Simulation summary

orthorhombic BaSrSnGe (space group #38) by DFT-r2SCAN → volume 34 Å³/atom
rhombohedral ordered CdS0.2Se0.8 (space group #160) by DFT-r2SCAN → volume 28 Å³/atom
rhombohedral Sr2AgP (space group #166) by LAK → volume 35 Å³/atom
cubic Nb2VMo (space group #225) by BEEF-vdW → volume 16 Å³/atom
cubic ZnHfPtPd (space group #216) by r²SCAN+D3(BJ)-ATM → volume 16 Å³/atom
tetragonal YCo2SiP (space group #107) by HISS → volume 14 Å³/atom
TiIrCdAl (space group F-43m) by SCAN → volume 15 Å³/atom
trigonal ordered MgS0.5Te0.5 (space group #156) by PET-OMAD-S (machine-learned potential) → volume 27 Å³/atom
orthorhombic NaCN (sodium cyanide) (space group #62) by DFT-r2SCAN → volume 26 Å³/atom
monoclinic SrTaP2O8 (space group #12), ε_biax = -2% in the (001) plane by DFT-HSE06 → volume 14 Å³/atom
hexagonal ZnZr3 (space group #187) by MS-PBEl → volume 21 Å³/atom
rhombohedral SnGeBi2S5 (space group #160) by r²SCAN+rVV10 → volume 25 Å³/atom